Formula  Symmetry  Functional  Remark  Energy of mixing from Fe3NiSb8 and Fe3NiAs8 in the P2/m structure [meV/atom]
Fe3NiSb3As5  Pm  AM05  doubtful: it includes the strain energy of another functional's geometry  46.06